| Crystal | Space group | Case | Functional | Remark | Result |
|---|---|---|---|---|---|
| antipolar Pbca ZrO2 (100) slab in vacuum (6 cation layers) | - | indexed on a 10.1 × 5.3 × 5.1 Å cell, in-plane lattice relaxed, with areas as cut, bare | r2SCAN+rVV10 | the same calculation in HSE06 missed its lab check; the k-mesh can miss a band edge | ionisation energy I from bulk Ev (mean of top and bottom faces) 7.87 eV |
| gas-phase dissociative ionization e⁻ + CuCp(NCMe) → CuCp + MeCN⁺ + 2 e⁻ | - | NCMe: acetonitrile | r2SCAN-D4//ωB97X-D3(BJ) | not checked against measurements | thermochemical threshold at 0 K 13.59 eV |
| ZrPdSb | Pnma | r2SCAN structure, axes b < a < c | PBEsol + Boltzmann transport with a constant mean free path | the same calculation in r2SCAN missed its lab check | ordinary Hall coefficient for B ∥ a and ωcτ ≪ 1 at 295 K (RH < 0 for electrons) 12.1 ×10⁻¹⁰ m³/C; low-field Hall coefficient R0 for H ∥ b at T = 295 K 3.53 ×10⁻¹⁰ m³/C; initial slope dρ_H/dB of the ordinary Hall resistivity at 295 K for B ∥ c (negative if electron-like) 4.75 ×10⁻¹⁰ m³/C; direction-averaged ordinary low-field Hall coefficient RH at 295 K (negative for electrons) 6.79 ×10⁻¹⁰ m³/C |
| Cl at the Σ5 (210)[001] symmetric tilt grain boundary in fcc Ir | - | 1.21 solute atoms per nm² | r2SCAN | this method missed its lab check | segregation energy at the most stable site, relative to the most stable site in bulk Ir (negative = bound) -2.00 eV |
| amorphous mixed oxide of indium, gallium and zinc in the atomic proportions 3:1:1 | - | O atom (bonded to 1 In, 2 Ga and 1 Zn; 3.68 Å from the defect) at an O vacancy holding one H (charge -1; as H on metal; the missing O was bonded to 2 In and 1 Zn; nearest metals In at 1.6 Å, In at 2.1 Å, In at 2.2 Å, Zn at 2.6 Å and Zn at 3.1 Å) | r2SCAN | not checked against measurements; a learned potential made the glass; it may ionize in a larger cell; metals trap two of the electrons, and in HSE06 such forms are almost never as stable as charge +1; without the cell's charged background, about 0.2 eV higher per unit of positive charge; with the core hole its sign may differ | O 1s binding energy shift in the initial-state approximation, relative to the O mean in the pristine film 0.16 eV; O 1s BE shift (initial state only, same atom, defective minus pristine) 0.02 eV |
| H3O⁺-assisted cleavage of the Si–N bond of Si(NH2)(OH)2-N(SiH3)2 (a Si3N4 model cluster) by HF in water | - | 3 further explicit waters, etchant at 1 mol/L, its parts already together, associative path | r2SCAN-D4/SMD//B3LYP-D4 | this method missed its lab check | free energy of the product complex with respect to the isolated reactants at 25 °C -81.1 kJ mol⁻¹ |
| bare (0001) face of cobalt | - | reaction Ru(C6H6)(chd) → C12H13Ru* + H* (by C-H scission; Ru(C6H6)(chd) = (benzene)(1,3-cyclohexadiene)ruthenium), 0.84 nm² cell | r2SCAN+rVV10 | this method missed its lab check on barriers; a higher saddle may lie on the way; crowded by its periodic images | transition-state level, with the zero of energy at the separated reactants -1.08 eV |
| Si•(Si₂Ge) dangling bond near the HfO2/SiO2/Si0.5Ge0.5(001) interface with the Si0.5Ge0.5 held to the Si in-plane lattice | - | 0.6 Å into the Si0.5Ge0.5 from interface 1, the upper (001) face of Si0.5Ge0.5 against SiO2 | HSE06 | one site in one model; one charge is only metastable; this method failed its lab check on Si and SiC | Fermi level position above the Si0.5Ge0.5 VBM where the stable charge state changes between +1 and 0 -0.21 eV |
| InGaZnO4 (amorphous, low density, 4.75 g/cm³) | - | Zn atom (bonded to 4 O; 3.38 Å from the defect) at an O vacancy holding one H (charge +1; as H on metal; the missing O was bonded to 3 In; nearest metals In at 1.9 Å, In at 2.1 Å, In at 2.1 Å, Zn at 3.2 Å and Zn at 3.4 Å) | LAK on r2SCAN geometries | such values missed their lab check; a learned potential made the glass | ⁶⁷Zn quadrupolar coupling constant C_Q 36.8 MHz |
| wurtzite AlN with Si on 18.8% of the cation sites and compensating vacancies on 6.25% of the cation sites | - | stress-free, one quasi-random Al36Si9N48 cell | HSE06 | the same calculation in r2SCAN+rVV10 missed its lab check | thickness coupling coefficient kt² 7.2 % |
| aqueous-phase peracetic acid oxidation of the Si-Ge bond in a SiH(GeH3)F-GeH3 cluster representing SiGe | - | 3 further explicit waters, etchant at 1 mol/L, multistep oxidation | ωB97M-V/SMD//B3LYP-D4 | this method missed its lab check | electronic energy of the reactant complex relative to the isolated reactants -31.7 kJ mol⁻¹; Eel(TS1) − Eel(separated reactants) for Si–O bond formation with H transfer -12.5 kJ mol⁻¹; ΔE_elec of the intermediate (adduct) vs. separated reactants -14.5 kJ mol⁻¹; electronic energy of the second transition state relative to the separated reactants (Ge-O forms, Si-Ge breaks, O-O breaks and 2 H transfers) 20.2 kJ/mol; E_elec(PC) rel. to isolated reactants -505.9 kJ mol⁻¹ |
| bare TiN(100) | - | reaction [C4H9S]* + Ru(tmm)(CO)3 → [C4H9S]Ru(tmm)(CO)2* + CO (Ru(tmm)(CO)3 = tricarbonyl(trimethylenemethane)ruthenium) at a full inhibitor layer of butanethiol (bound by BuSH → C4H9S* + ½ H2; 5.6 per nm²), 1.78 nm² cell, gas at 10 Pa | transition-state theory on rev-vdW-DF2//r2SCAN+rVV10 | not checked against measurements; from a constrained structure, not a true saddle; the reference layer relaxed to a lower form; with estimated vibrations | log10 of the reactive uptake coefficient at 250 °C -55.5 |
| HfO2 with the monoclinic P21/c structure and dual cation substitution by Y (6.25%) and Nb (6.25%) | - | clamped to the polar phase's (001) plane at +2% biaxial strain, in its own lowest orientation, one quasi-random Hf28Y2Nb2O64 cell | LDA | not checked against measurements | direction-averaged clamped-strain static permittivity 18.2; static relative permittivity perpendicular to the film, strain fixed, long and twofold axes in-plane 21.0; direction-averaged optical permittivity 5.05; smallest principal component of the clamped static dielectric tensor 15.1; second-largest principal static permittivity at constant strain 18.5; highest principal component of the static clamped-strain permittivity 21.1 |
| gaseous GeH2I2 | - | name: diiodogermane | r2SCAN-D4//ωB97X-D3(BJ) | this method's mean absolute error is over its lab check's limit | vertical ionisation energy (VIE) 9.13 eV |
| Si(100)-(2×1), with one H on each dimer atom | - | etch step (*Si)2(*SiH)SiCl + HCl(g) → (*Si)(*SiH)SiCl2 + *SiH (HCl breaking the Si-Si back bond), 1.18 nm² cell | RPBE//r2SCAN+rVV10 | r2SCAN+rVV10 missed its lab check on barriers; other bonds change too | Ea from the adsorbed state 1.67 eV; relative energy of the transition state, with the separated reactants as zero 1.77 eV; transition-state energy relative to the final state, ETS − EFS 1.36 eV; overall barrier height, max(Ej − Ei) for state j after state i 1.81 eV |
| Al replacing In, plus added H, near the interface of an amorphous HfO2 layer on amorphous In3GaZn2O8 | - | 6.9 Å into the amorphous In3GaZn2O8 from interface 1 | HSE06 | one site in one model; includes a wider rearrangement of the stack; not checked against measurements | hydrogen binding energy with respect to interstitial H 6.3 Å into amorphous In3GaZn2O8 (positive = bound), Fermi level at the valence-band maximum of amorphous In3GaZn2O8 0.47 eV; binding energy (positive if bound) relative to interstitial H 6.3 Å into the amorphous In3GaZn2O8, Fermi level at mid-gap of amorphous In3GaZn2O8 0.47 eV; EB, positive when bound, relative to interstitial H 6.3 Å deep in amorphous In3GaZn2O8, EF = E_CBM of amorphous In3GaZn2O8 0.47 eV |